{"formula": "LaPdSbO6", "sg": "P-31c", "case": "(10-12) surface, ending in 2 O over 2 O and PdSb", "xc": "r2SCAN", "outward displacement of the outermost O atoms relative to the slab centre [angstrom]": 0.00}
{"formula": "Sc2NiCuGa4", "sg": "Amm2", "case": "(001) surface, ending in Ni over 2 Ga", "xc": "r2SCAN", "work function Φ [eV]": 4.43}